formula & symmetry & case & functional & remark & result \\
\hline
amorphous indium zinc oxide with an atomic In:Zn ratio of 2:1 & - & In atom (neighbours O at 2.03, 2.10 and 2.14 Å; nearest metal In at 3.08 Å; 2.28 Å from the defect) with the most spin in its sphere at an O vacancy holding one H (charge 0; as H on metal; the missing O was bonded to 3 In; nearest metals In at 1.8 Å, In at 2.3 Å, In at 2.3 Å, Zn at 3.1 Å and In at 3.5 Å) & HSE06 on r²SCAN geometries & not checked against measurements; a learned potential made the glass; it may ionize in a larger cell; this method's Ga and In couplings were 30 to 70% too small in two measured radicals; the isotropic part lacks core polarization; this form is never the stable one in HSE06 & ¹¹⁵In Fermi contact hyperfine coupling 2448 MHz; A$_{min}$(¹¹⁵In) (hyperfine principal value of smallest magnitude) 2376 MHz; second-strongest principal hyperfine coupling to the indium-115 nucleus 2377 MHz; ¹¹⁵In HFCC (largest-magnitude principal component) 2592 MHz \\
MoOF$_4$* + H* → MoOF$_3$* + HF* over Mo(110) at an H precoverage of 10.7 per nm² & - & supercell area of 1.12 nm² & r²SCAN+rVV10//rev-vdW-DF2 & the same calculation in rev-vdW-DF2 missed its lab check on clean surfaces' barriers; the barrier may be too high, as the path starts above the reactants' lowest state; the clean surface's value is doubtful; the barrier may be too low, as DFT didn't follow the whole path & change in apparent activation energy relative to the clean surface, both measured from the gas phase 0.97 eV \\
reaction Ir(MeCp)(cod)* + O* → Ir(MeCp)* + cyclo[CH(O)CH2CH2CHCHCH2CH2CH]* on Ir(111) precovered with 5.0 O per nm² & - & 1.61 nm² cell, cod: 1,5-cyclooctadiene & harmonic transition-state theory on r²SCAN+rVV10//rev-vdW-DF2 & the same calculation in rev-vdW-DF2 missed its lab check on clean surfaces' barriers; DFT didn't follow the whole path; may be too fast, as any rise to the separated fragments isn't counted & log10 of the site-normalized forward rate constant in s⁻¹ at unit coverages, 200 °C -11.0; log10 of the site-normalized forward rate constant in s⁻¹ at unit coverages, 300 °C -6.5; log10 of the site-normalized forward rate constant in s⁻¹ at unit coverages, 400 °C -3.3 \\
SiO$_2$/Si$_3$N$_4$ stack & - & Si atom (bonded to 3 O at 1.63 to 1.65 Å and 1 Si at 2.43 Å; 1.4 Å from the defect's centre; 4.5 Å into the amorphous SiO2 from the interface) at an O vacancy (charge 0; 5.2 Å into the amorphous SiO2 from the interface) in a stack & HSE06 ΔSCF & atoms' shifts narrowly missed their lab check; one small model of the interface; the frozen core made Si's shifts 12% too large in test molecules; includes this model's interface dipole & silicon 2p binding energy minus its average over the interior of the amorphous Si$_3$N$_4$ lacking the defect 0.90 eV \\
amorphous InGaZnO_x (In/Ga/Zn molar ratio 2/1/1) & - & O atom (neighbours Ga at 1.83 Å (which has 4 O), Zn at 1.93 Å (5 O), In at 2.25 Å (6 O)), melt-quench model no. 8, without defects & LAK ΔSCF on r²SCAN geometries & not checked against measurements; a learned potential made the glass & O 1s core-level binding energy shift relative to the O average in the defect-free film -0.30 eV \\
Sb in place of one Ta atom 0.6 Å below the N-terminated ε-TaN(10-11) surface & - & Sb relaxes off the site & BEEF-vdW on rescaled rev-vdW-DF2 geometries & the same calculation in rev-vdW-DF2 missed its lab check on pure metals; metastable, as a structure with a displaced host atom lies lower & Sb-on-Ta defect formation energy E$_f$ (chemical potentials: gas-phase SbH$_3$ − 3/2 H$_2$ for Sb, elemental solid for Ta) 0.01 eV \\
*SiHBr$_3$ → *SiHBr$_2$ + *Br over W(110) & - & - & rev-vdW-DF2 & it probably has a faster way to split & TS Si···Br distance (bond cleavage) 2.42 Å; imaginary frequency of the transition state (magnitude, rigid slab) 165 cm-1; net Bader charge of the adsorbate at the transition state -0.35 e; ZPE difference between transition state and initial state -0.03 eV \\
one Mn atom adsorbed on the Ag(111) slab with an applied equibiaxial tensile strain of 3% & - & - & r²SCAN+rVV10 & - & shortest adatom–Ag bond length at the global-minimum site 2.66 Å; height above the topmost atom of the clean surface at the most stable adsorption site 1.98 Å; Bader partial charge at the energetically preferred site 0.55 e; magnitude of the Hirshfeld atomic spin population N↑ − N↓ of the adatom at the minimum-energy site 4.98 μB; energy in the hcp hollow less that in the fcc hollow 0.003 eV \\
wurtzite GaN & P63mc & B on Ga's site next to a vacancy of Ga, charge -2, C1 symmetry, local vibrational mode: the 2nd highest of 5 found about its light atoms, in a phonon gap & r2SCAN & its lab check passed, but had no case like this; the defect has a further local mode, which wasn't calculated & harmonic vibrational wavenumber 480 cm-1; harmonic vibrational frequency with the defect's ¹¹B replaced by ¹⁰B 483 cm-1 \\
α-cristobalite SiO$_2$(101) slab bearing 4.9 single silanols (≡Si-OH) per square nanometer of surface & - & band of the bend of OH bonded to Si (mixed with the Si-O stretch of OH bonded to Si; the lower in wavenumber of 2 such; 3 modes per cell) at the reacting site after the step O-H* + Hf(OMe)4 → O-Hf(OMe)3* + MeOH, 1.6 nm² surface cell & r²SCAN+rVV10 & the product may have lower forms & band composition (share of the assigned motion) 55 % \\
Si(110), with one H on each top Si atom & - & etch step (*Si)(*SiH)2SiH + F(g) → (*Si)(*SiH)2Si• + HF(g) (F• taking H), 1.25 nm² cell & r²SCAN+rVV10 & its k-points omit Γ, so the gap may be too wide & computed band gap of the thin slab before the reaction step, including surface states 2.07 eV; computed electronic band gap of the thin slab model at the end of the step, including surface states, with any evolved gas removed 1.21 eV \\
clean Ti(0001) & - & ordered monolayer of the phosphonic acid C18H39O3P (R-PO(OH)2 → RPO3H* + ½ H2, R = octadecyl), Γ = 3.37 molecules nm⁻², 1/cell & rev-vdW-DF2 & this kind of calculation missed its lab check; r2SCAN+rVV10's magnetism here may be an artefact; such changes were mostly too negative; a packing with broken molecules is lower, so the layer may not last; without spin, though the layer may be magnetic & work function difference (coated minus uncoated) -1.90 eV \\
rock-salt magnesium monoxide & - & chromium on the magnesium site (CrMg), charge state +1, S = 3/2, approximately O$_h$ symmetry & HSE06 & - & total chromium spin population 2.85 electrons; total magnesium spin population 0.01 electrons; total oxygen spin population 0.14 electrons \\
H interstitial in amorphous In-Ga-Sn-O (In:Ga:Sn = 4:1:1) & - & simulation cell of 155 atoms, sample ID 5, Fermi level at the conduction band bottom, energies vs. ½H$_2$ & HSE06 (relaxed in HSE06) & a learned potential made the glass; the activation energy is too high, to judge by measurements on In-Ga-Zn oxides & E$_{form}$,min + E$_{mig}$ (long-range), charge +1 -0.16 eV \\
hydroxylated bixbyite In2O3(111), with 3.4 bridging OH per nm² & - & reaction O-SnMe(NMe2)2* + H2O → O-SnMe(NMe2)(OH)* + HNMe2 (co-reactant's ligand exchange; following O-H* + SnMe(NMe2)3 → O-SnMe(NMe2)2* + HNMe2; the grafted Sn is bonded to one O of the surface), 1.78 nm² cell & transition-state theory on RPBE//r²SCAN+rVV10 & r2SCAN+rVV10 missed its lab check on barriers; the barrier may be largely the molecule's release from another site & log10 of the reaction rate per free site in s⁻¹ from the gas at 1 Torr and 100 °C -3.8; log10 of the reaction rate per free site in s⁻¹ from the gas at 1 Torr and 200 °C -2.7; log10 of the reaction rate per free site in s⁻¹ from the gas at 1 Torr and 300 °C -2.0; log10 of the reaction rate per free site in s⁻¹ from the gas at 1 Torr and 400 °C -1.5; log10 of the rate constant in s⁻¹ from the adsorbed state at 100 °C 5.6 \\
SiH$_2$I$_2$(ads) on Si-terminated t-MoSi$_2$(112) (F precoverage = 14.5 nm⁻²) & - & supercell area of 1.24 nm² & RPBE//rev-vdW-DF2 & the same calculation in rev-vdW-DF2 missed its lab check on clean surfaces; the surface itself rearranges; an adsorbed state may be short-lived; the layer has a lower arrangement that the search missed; may include a further rebuilding of the surface & adsorption energy E$_{ads}$ (negative = bound) 0.19 eV; adsorption energy penalty vs. the clean surface (positive = weaker binding) 0.02 eV \\
breaking of the Al-As bond in a cluster model of AlAs, AlCl₂(H₂O)-AsH₂, on reaction with OH⁻ in the aqueous phase & - & extra explicit H2O: 3, etchant: 1 mol/L, reaction type: hydrolysis & LC-ωPBE-D3(BJ)/SMD//B3LYP-D4 & this method missed its lab check; includes the metal's uptake of water; the metal may hold too few waters & G(reactant complex) − G(separated reactants) at 25 °C -74.1 kJ/mol; Gibbs energy of the first transition state relative to the separated reactants, Al-As breaks, 25 °C -29.8 kJ/mol; Gibbs energy of the intermediate relative to the separated reactants, with the bond broken and no new group other than water on the metal, 25 °C -55.4 kJ/mol; Gibbs free energy of the product complex relative to the separated reactants at 25 °C -141.9 kJ/mol \\
the gas-phase protolysis BBr2OCH3 + CH3OH → BBr(OCH3)2 + HBr & - & - & transition-state theory with Eckart tunneling on PW6B95-D3(BJ)//ωB97X-D3(BJ) & the same calculation in ωB97M-V missed its lab check on rates & log10(k$_∞$/cm³ molecule⁻¹ s⁻¹) at 100 °C -16.3; log10(k$_∞$/cm³ molecule⁻¹ s⁻¹) at 200 °C -16.0; log10(k$_∞$/cm³ molecule⁻¹ s⁻¹) at 300 °C -15.8; log10(k$_∞$/cm³ molecule⁻¹ s⁻¹) at 400 °C -15.7 \\
aqueous oxidation of the Si-B bond of SiF3-BH3⁻ (a cluster model of boron-doped silicon) by peracetic acid & - & 3 additional explicit water molecules, 1 M etchant, stepwise oxidation & LC-ωPBE-D3(BJ)/SMD//B3LYP-D4 & this method missed its lab check & largest free energy barrier at 25 °C measured from the reactants or any preceding minimum 131.0 kJ/mol; log10 k (Eyring, per bond, k in s⁻¹, 25 °C, 1 M etchant) -10.2 \\
amorphous indium gallium oxide with an atomic In:Ga ratio of 1:2 & - & O atom (bonded to 2 In and 2 Ga at 1.89 to 2.32 Å), melt-quench model no. 6, without defects & HSE06 on r²SCAN geometries & such values missed their lab check; a learned potential made the glass & nuclear quadrupole coupling constant C_Q of ¹⁷O -2.97 MHz \\
zinc-blende gallium monoarsenide & F$\bar{4}$3m & titanium in an interstitial position ($\mathrm{Ti_{i}}$), charge +2, spin 1, about C3v symmetry, nucleus: Ga with 4 As at 2.38 to 2.56 Å and 1 Ti at 2.66 Å, 2.66 Å from the atom with the most spin, mean of 3 alike & HSE06 & - & Voronoi spin population of the atom 0.021 electrons; net s-electron spin within the atom's projector augmented-wave sphere -0.005 electrons; N$_p$↑ − N$_p$↓ in the atom's PAW sphere -0.003 electrons; d-orbital spin population in the atom's PAW sphere 0.018 electrons \\
a free-standing (101) film of 8 cation layers cut from polar orthorhombic (Pca21) Hf0.5Zr0.5O2 & - & polar axis c, Hf and Zr in alternate planes, at -3% biaxial strain, bare & HSE06 on r²SCAN+rVV10 geometries & this method missed its lab check; it may have no barrier to the lower form; only metastable; the k-mesh can miss a band edge & IP (bulk VBM, P⁺ surface) 6.16 eV; ionisation energy I from bulk E$_v$ at the surface with negative bound charge 8.83 eV \\
monoclinic hafnium(IV) oxide & P2$_1$/c & tungsten–lanthanum defect pair (WHf–LaHf), charge 0, spin 1/2, about C1 symmetry, nucleus: O with 1 W at 2.08 Å and 3 Hf at 2.18 to 2.29 Å, 2.08 Å from the atom with the most spin & r²SCAN on HSE06 geometries & in a test radical the isotropic part was over 25% off the all-electron value & isotropic ¹⁷O hyperfine constant A$_{iso}$ -3.39 MHz; electron–nuclear dipolar coupling constant T for ¹⁷O (A∥ = A$_{iso}$ + 2T) -4.22 MHz \\
pre-reaction complex of the gas-phase protolysis Sn(NH$_2$)Cl + NH$_3$ → Sn(NH$_2$)$_2$ + HCl & - & multiplicity = 1 & ωB97M-V//ωB97X-D3(BJ) & not checked against measurements & ΔH_298 with respect to the isolated reactants -62.3 kJ/mol \\
amorphous In-Ga-Zn oxide (In:Ga:Zn = 1:4:1) & - & O atom (bonded to 1 In, 1 Ga and 1 Zn; to 1 In, 2 Ga and 1 Zn without the defect; 2.98 Å from the defect) at an O vacancy with one H 2.6 Å away (charge -1; as H on metal; the missing O was bonded to 1 In and 2 Ga; the metals nearest to the vacant site are Ga at 1.4 Å, In at 1.9 Å, Ga at 2.1 Å, Zn at 3.1 Å and Ga at 3.4 Å) & HSE06 on r²SCAN geometries & such values missed their lab check; a learned potential made the glass; metals trap two of the electrons, and in HSE06 such forms are almost never as stable as charge +1; the sign means little, as η is near 1 & nuclear quadrupole coupling constant C_Q of ¹⁷O -4.94 MHz \\
TaAl3 & I4/mmm & D022 structure, in compression along [110], other stresses relaxed & r2SCAN & - & transverse strain ε$_⊥$ orthogonal to [001] and the load under an applied compressive strain of 0.8% 0.1 %; transverse strain ε$_⊥$ orthogonal to [001] and the load under an applied compressive strain of 2% 0.2 %; transverse strain ε$_⊥$ orthogonal to [001] and the load under an applied compressive strain of 4% 0.4 %; transverse strain ε$_⊥$ orthogonal to [001] and the load under an applied compressive strain of 6% 0.5 %; transverse strain ε$_⊥$ orthogonal to [001] and the load under an applied compressive strain of 8% 0.7 %; transverse strain ε$_⊥$ orthogonal to [001] and the load under an applied compressive strain of 10% 0.9 % \\
reaction in which H$_3$PO$_4$ cleaves the B–O bond of the borosilicate glass model fragment B(OH)$_2$-OSi(OH)$_3$ in an aqueous medium & - & no further explicit solvent waters, etchant at 1 M, associative pathway & r²SCAN-D4/SMD//B3LYP-D4 & this method missed its lab check; the change with temperature is unreliable & log10 k (Eyring, per bond, k in s⁻¹, 80 °C, 1 M etchant) 4.2; log10 k (Eyring, per bond, k in s⁻¹, 160 °C, 1 M etchant) 4.1 \\
beta-gallium sesquioxide & - & lithium–chlorine defect pair (LiGa–ClO), charge +1, spin 1, on the Ga site with 4 O at a mean 1.84 Å and the O site with 3 Ga at a mean 1.91 Å, about Cs symmetry & HSE06 & - & total chlorine spin population 0.02 electrons; total gallium spin population -0.04 electrons; total lithium spin population -0.01 electrons; total oxygen spin population 2.03 electrons \\
Se replacing a dangling-bond N atom whose back-bonds go to two Si and one Ga, near an interface of Si$_3$N$_4$ on polar Al$_{0.25}$Ga$_{0.75}$N & - & 1.4 Å inside a-Si$_3$N$_4$, from interface 1, the metal face (0001) of Al$_{0.25}$Ga$_{0.75}$N against Si$_3$N$_4$ & r2SCAN & one site in one model; shallow levels aren't counted; the carrier is trapped on other atoms nearby & most stable defect charge state with the Fermi energy at the valence-band maximum of Al$_{0.25}$Ga$_{0.75}$N 1 e; thermodynamically stable charge state at E$_F$ = E$_{CBM}$ in Al$_{0.25}$Ga$_{0.75}$N 0.00 e \\
wurtzite-type Al$_{0.67}$Sc$_{0.33}$N(0001) capacitor with Ti-terminated TiN(111) electrodes at zero bias & - & 8 cation planes thick, ordered alloy with zigzag chains of the rarer cation, rock-salt TiN strained to fit the film, abrupt single-domain model, with W in place of the metal of the electrode's first plane at its top interface, polarized toward the top interface, at the interface that the polarization points toward & r²SCAN+rVV10 & not checked against measurements; the electrode is strained by up to 5.6%; an electrode reconstructed & interlayer spacing between the last cation layer of the film and the first electrode layer 2.61 Å; rumpling of the electrode's first atomic plane 0.17 Å; area-normalized Bader charge of the adjacent half-electrode -3.78 e/nm²; mean N Bader charge (outermost N sites of the film) -2.21 e; largest outward offset of the film's N from its terminal cation layer -0.51 Å \\
O vacancy with 2 H atoms added near the interface between amorphous Al$_2$O$_3$ and β-Ga$_2$O$_3$($\bar{2}$01) & - & 3.1 Å into the a-Al$_2$O$_3$ from interface 1 & TASK & one site in one model; the passivant doesn't stay bonded at the defect; its depth differs with its charge; the same calculation in HSE06 missed its lab check & (+4/+2) charge transition level above the VBM of β-Ga$_2$O$_3$ 1.91 eV \\
amorphous indium zinc oxide with an atomic In:Zn ratio of 1:5 & - & O atom (bonded to 1 In and 3 Zn; 3.09 Å from the defect) at two interstitial H from a split H2 (charge 0; as one H on metal and a hydroxyl; the metals nearest to either H are Zn at 1.7 Å, Zn at 1.7 Å, Zn at 2.3 Å, Zn at 2.4 Å and Zn at 2.6 Å) & LAK on r²SCAN geometries & such values missed their lab check; a learned potential made the glass & nuclear quadrupole coupling constant C_Q of ¹⁷O 4.27 MHz \\